1. PdPtTe$_2$ [C2/m, #12]: RPA@r2SCAN (remark: doubtful: it includes the strain energy of another functional's geometry) energy of mixing from PdTe and PtTe in the P63/mmc structure -21.42 meV/atom